Calculated properties

ordered In₀.₈Ga₀.₂P₀.₈As₀.₂ in Imm2, #44, on the lattice of In4GaP4Sb by GGA-PBEsol (remark: without LO-TO splitting) -> top optical phonon 320 cm⁻¹
Cu₃TlS₂ in P3̄m1, #164 by r²SCAN (remark: without LO-TO splitting) -> top optical phonon 433 cm⁻¹
Mg₄CsPAs₂ in P4/mmm, #123, -2% biaxial strain in the (100) plane by r²SCAN (remark: without LO-TO splitting) -> top optical phonon 332 cm⁻¹
AlCsS₂ in C2/c, #15 by GGA-PBEsol (remark: without LO-TO splitting) -> top optical phonon 518 cm⁻¹
SrPd2Ga3 in P6/mmm by PET-OMat-S (machine-learned potential) (remark: without LO-TO splitting) -> top optical phonon 212 cm⁻¹
SrCa₂O₃ in P3̄m1, #164 by PET-OMAD-S (machine-learned potential) (remark: without LO-TO splitting) -> top optical phonon 498 cm⁻¹
Pt₆TiMg in P4/mmm, #123 by HSE (remark: without LO-TO splitting) -> top optical phonon 293 cm⁻¹
double perovskite ScNaCs₂Br₆ in Fm3̄m, #225 by GGA-PBEsol (remark: without LO-TO splitting) -> top optical phonon 244 cm⁻¹
WTi₂ in I4/mmm, #139 by EAM (force field) (remark: without LO-TO splitting) -> top optical phonon 277 cm⁻¹
Ir₂CaC₂ in Fddd, #70 by MACE-MPA-0 (machine-learned potential) (remark: without LO-TO splitting) -> top optical phonon 630 cm⁻¹
La₃TeS₂ in P3̄m1, #164 by GGA-PBEsol (remark: without LO-TO splitting) -> top optical phonon 265 cm⁻¹
Co₄Zr₃Ge₄ in Immm, #71, -2.4% biaxial strain in the (001) plane, other dimensions held by r²SCAN (remark: without LO-TO splitting) -> top optical phonon 331 cm⁻¹
Ru2Si in Fm-3m by CHGNet 0.3.0 (machine-learned potential) (remark: without LO-TO splitting) -> top optical phonon 251 cm⁻¹
YScSi2 in Amm2 by SevenNet-0 (machine-learned potential) (remark: without LO-TO splitting) -> top optical phonon 330 cm⁻¹
ordered CuIn₀.₅Al₀.₅Se₂ in I4̄, #82 by HSE (remark: without LO-TO splitting) -> top optical phonon 349 cm⁻¹
WPtCu in P4/nmm, -1% biaxial strain in the (110) plane by GGA-PBEsol (remark: without LO-TO splitting) -> top optical phonon 244 cm⁻¹
LaNi4Zn in Cmmm, on the lattice of LaPd4Zn by r²SCAN (remark: without LO-TO splitting) -> top optical phonon 178 cm⁻¹
L10 IrV, +0.5% biaxial strain in the (100) plane by GGA-PBEsol (remark: without LO-TO splitting) -> top optical phonon 241 cm⁻¹
ordered In₀.₄Al₀.₆P₀.₄Sb₀.₆ in R3m, #160 by PET-OMat-S (machine-learned potential) (remark: without LO-TO splitting) -> top optical phonon 409 cm⁻¹
Nb₃B₄ in Immm, #71 by GGA-PBEsol (remark: without LO-TO splitting) -> top optical phonon 756 cm⁻¹
Al₅In₂As₆Sb in R3m, #160, -2.25% biaxial strain in the (0001) plane, other dimensions held by MACE-MPA-0+D3(BJ) (machine-learned potential) (remark: without LO-TO splitting) -> top optical phonon 376 cm⁻¹
LaFBrI in R3m by BEEF-vdW (remark: without LO-TO splitting) -> top optical phonon 260 cm⁻¹
Pb₂OSe in I4̄2d, #122 by WC (remark: without LO-TO splitting) -> top optical phonon 290 cm⁻¹
ordered NiMo₀.₅W₀.₅Ge₂Si₂ in C222, #21, on the lattice of Ti2MoWGe4Si4 by GGA-PBEsol (remark: doubtful: the cells may differ in a second way, such as a distortion that only some of them made, so their differences needn't come from the stated change; without LO-TO splitting) -> top optical phonon 337 cm⁻¹